Computed values

cubic cupric oxide (CuO) [Fm-3m] by PBEsol+DMFT -> computed VBM–CBM gap 3.35 eV